Calculated properties

With PW91, we obtain for PtTiSi(010) [No. 62] (5.7 Å film) (remark: doubtful: it includes the strain energy of another functional's geometry) a surface energy γ of 2.2 J/m^2.
With r2SCAN, we obtain for Ti2WNbO8 [No. 6] a lattice constant a of 4.765 Å, a b-axis lattice constant of 2.899 Å and a lattice parameter c of 9.521 Å.